Computed values

hybrid DFT (HSE06) run on Pd₇Cu₃ (C2/m, No. 12), Oᵢ[0], Pd-rich case, periodic cell with 30 atoms (remark: doubtful: it includes the strain energy of another functional's geometry) finished: E_form = 1.42 eV
PET-OMat-S (machine-learned potential) run on Fe₉Co₂Pt (P4/mmm, No. 123), V_Co[0], 24-atom simulation cell, with respect to the elemental phases finished: E_form = 2.03 eV
PET-MAD-S 1.6 (machine-learned potential) run on Cu₂PdSn (Pmn2₁, No. 31), Pd_Sn[0], 32-atom simulation cell, with respect to the elemental phases finished: E_form = 0.30 eV
hybrid DFT (HSE06) run on Al6NP4As (Pm), neutral P-on-As antisite, 48-atom cell, from the pure elements (remark: doubtful: it includes the strain energy of another functional's geometry) finished: E_form = -0.41 eV
MACE-MPA-0 (machine-learned potential) run on Ti₂ZrMoC₄ (R3m, No. 160), V_C[0] (next to 3 Mo and 3 Ti), 32-atom simulation cell, with respect to the elemental phases finished: E_form = -0.37 eV
MACE-MPA-0+D3(BJ) (machine-learned potential) run on HfTi₂SnS₈ (P2/m, No. 10), Hfᵢ[0], 24-atom simulation cell, with respect to the elemental phases finished: E_form = -3.21 eV
hybrid DFT (HSE06) run on Hg₂Zn₂OF₆ (Fd-3m, No. 227), V_Zn[0], 44-atom simulation cell, with respect to the elemental phases (remark: doubtful: it includes the strain energy of another functional's geometry) finished: E_form = 8.78 eV
rev-vdW-DF2 run on Sr₅Ca₃Si₄ (Pm, No. 6), V_Sr[0] (site 1 of 5), 24-atom simulation cell, with respect to the elemental phases (remark: doubtful: it includes the strain energy of another functional's geometry) finished: E_form = 2.93 eV